First-principles data

Crystal, Symmetry, System, Theory, Remark, Result
PtPd2, I4/mmm, at the lattice parameters of PtNi2, GGA-PBE, -, density of states within about 0.2 eV of the Fermi energy 1.425 states/eV per atom; average electron speed at the Fermi level 4.050 10⁵ m/s
EuAu3, Fm-3m, -, DFT-LDA, doubtful, density of states within about 0.2 eV of the Fermi energy 1.034 states/eV per atom; degree of spin polarisation around EF 73.50 %
ScZrCo2In, Cmmm, -, GGA-PBEsol, -, density of states within about 0.2 eV of the Fermi energy 1.002 states/eV per atom
Ta4Nb2N3, Cm, -, rSCAN, -, density of states within about 0.2 eV of the Fermi energy 0.345 states/eV per atom
HoB2, P6/mmm, -2% biaxial strain in the (0001) plane, PBE+U, doubtful, density of states within about 0.2 eV of the Fermi energy 0.360 states/eV per atom; degree of spin polarisation around EF -8.18 %
Sm-type Li, -, +1% strain applied along the [0001] axis, AM05, -, density of states within about 0.2 eV of the Fermi energy 0.494 states/eV per atom; average electron speed at the Fermi level 7.724 10⁵ m/s
EuZnTe2, R-3m, -, LDA (VWN), doubtful, density of states within about 0.2 eV of the Fermi energy 0.813 states/eV per atom; degree of spin polarisation around EF 85.46 %
PtIn2, Fm-3m, -, rSCAN, -, density of states within about 0.2 eV of the Fermi energy 0.356 states/eV per atom; average electron speed at the Fermi level 12.04 10⁵ m/s